Computed values

Compound, Symmetry, System, Theory, Energy relative to the unstrained cell [meV/atom], "Uniaxial stress, positive in tension [GPa]"
A15 V3Ga, Pm-3n, +0.75% axial strain in the [001] direction, PET-OMat-S (machine-learned potential), 0.000, -0.081